Sc₄Pt₃Ga (112̄0) surface (R3̄m, no. 166), 6.9 Å thick film by HSE → density of states within about 0.2 eV of the Fermi energy 0.443 states/eV per atom
BaRh₂Sb (112̄0) surface (R3̄m, no. 166), 6.7 Å thick film by GGA-PBEsol → density of states within about 0.2 eV of the Fermi energy 0.578 states/eV per atom
Y₂RuFe₃ (101̄0) surface (P6₃/mmc, no. 194), 13.1 Å thick film by HSEsol → density of states within about 0.2 eV of the Fermi energy 0.457 states/eV per atom, spin polarisation near the Fermi level -23.39 %, largest on-site spin moment 3.143 Bohr magnetons
LaSc5Zn4, (101) film, about 10 Å thick (on the ordered crystal's own axes), with Mg for the outermost Sc by HISS → density of states within about 0.2 eV of the Fermi energy 0.576 states/eV per atom
CrB₂ (R3̄m, no. 166) by r2SCAN+SOC → density of states within about 0.2 eV of the Fermi energy 0.364 states/eV per atom
Ti4MoC4 (I4/m), (001) surface, 4.3 Å film by r²SCAN → density of states within about 0.2 eV of the Fermi energy 0.245 states/eV per atom
CoPd₃ (P4/mmm, no. 123) by LDA → density of states within about 0.2 eV of the Fermi energy 1.112 states/eV per atom, ⟨v_F⟩ 3.352 10⁵ m/s, spin polarisation near the Fermi level -49.93 %, largest on-site spin moment 1.963 Bohr magnetons [observed: CoPd3 (phase not stated): ordered moment 2 μB (for Co, neutron diffraction)]
Hf₂MoRu (110) surface (P4/mmm, no. 123), 9.1 Å thick film by HSEsol → density of states within about 0.2 eV of the Fermi energy 0.873 states/eV per atom